Calculations on Zr3IrAu2Zn3 (space group P-62m) (on the lattice of Zr3IrNi2Zn3) with r2SCAN meta-GGA yield a DOS near EF (about ±0.2 eV) of 0.603 states/eV per atom.
Calculations on VSnS₃Se (space group No. 6) with DFT-LDA (remark: doubtful: it relaxed to a cell whose proportions differ from the given one's by over 8%) yield a DOS near EF (about ±0.2 eV) of 0.560 states/eV per atom and a maximum spin magnetic moment on a single atom of 0.000 μB.